r2SCAN+rVV10 run on (Na, Nb) co-substituted perovskite CaTiO3 (1 Na on Ca sites and 1 Nb on Ti sites per 8 formula units), one quasi-random cell, stress-free, space group P1 (remark: not checked against measurements) finished: avg. bond distance for Nb = 1.972 Å, minimum bond length around Nb = 1.938 Å, effective CN of Nb atoms = 5.9, maximum Nb displacement from the ideal position = 0.07 Å, maximum O displacement from the ideal position = 0.50 Å